Simulation summary

Within SOGGA, a sheet of HfSnPtSe6 (R3, no. 146) (N = 3 layers) is found to have a conduction-band effective mass of 1.17 m_0. Within r2SCAN+D3(BJ)-ATM, Sr4BiTe2Br (I4/mmm, no. 139) (remark: doubtful) is found to have a conduction-band effective mass of 0.37 m_0. In2TeSe (Cm) was studied in HSE06+D3, where its conduction-band effective mass equals 0.21 m_0. Hf2SnS5Se (Cm, no. 8) was studied in HSE06+D3, where its conduction-band effective mass equals 0.54 m_0. A sheet of Pb2STe was studied in PBEsol (remark: doubtful: it relaxed to a cell whose proportions differ from the given one's by over 8%), where its conduction-band effective mass equals 0.18 m_0. CaSnGe3O9 (C2, no. 5) was studied in r²SCAN, where its conduction-band effective mass equals 0.36 m_0. Within HSE06+D3(BJ), a sheet of W4MoS6Te4 (Cm, no. 8) (1 ML) is found to have a conduction-band effective mass of 0.60 m_0. ThNiPb (F-43m, no. 216) was studied in r²SCAN, where its conduction-band effective mass equals 0.30 m_0. Ga2SeSTe (Cc, no. 9) was studied in WC, where its conduction-band effective mass equals 0.35 m_0. Within LDA, KZrF5 (Immm, no. 71) (remark: doubtful) is found to have a conduction-band effective mass of 2.62 m_0. ScSbSe2Te (Cm, no. 8) was studied in LDA, where its conduction-band effective mass equals 0.50 m_0. Within N12, V2O5 (P21/c) is found to have a conduction-band effective mass of 0.96 m_0.